Computed values

## MnGa2 (space group P4/mmm)
r2SCAN results
volume: 16 Å³ per atom